- NiPbSr3O6 [R-3c, rhombohedral]: r²SCAN+U calculated smallest direct band-gap energy E_g,dir 1.31 eV